Computed values

InGaCuO4 [R3m], neutral Ga vacancy, 28-atom cell by r2SCAN → DOS within ~0.4 eV of EF 0.211 states/eV per atom, spin polarization P close to the Fermi level 33.13 %, cell spin magnetic moment 2.464 μB, maximum local spin moment 0.792 μB
MgZnGe2O6 [#146] by PBEsol → CBM effective mass 0.28 m_0
In2GaAl3P3As3 [#8] by PBEsol (remark: doubtful) → average ε∞ 10.46, static refractive index n(0) averaged over directions 3.235
WTiO4 [Cmmm], (010) surface, 6.9 Å film by PBEsol → surface energy per unit area 0.9 J/m2
HfNiSi [#216], (110)-oriented surface, film 8.1 angstroms in thickness by PW91 (remark: doubtful: it includes the strain energy of another functional's geometry) → surface energy per unit area 2.5 J/m2
WZ InAs, (10-10)-oriented surface, film 3.7 angstroms in thickness by RPBE (remark: doubtful: it includes the strain energy of another functional's geometry) → surface energy per unit area 0.3 J/m2 [measured: InAs (F-43m): surface energy = 0.43 J/m² (single crystal, (110) face, indentation)]
VNbO4 [I-4m2] by PBEsol → length of lattice vector a 3.857 Å, lattice constant c 9.641 Å, ρ_calc 4.812 g/cm³, ⟨dNN⟩ 1.969 Å, minimum interatomic distance 1.967 Å
gamma-TaNO by MACE-MPA-0+D3(BJ) (machine-learned potential) → formation enthalpy -2.0 eV per atom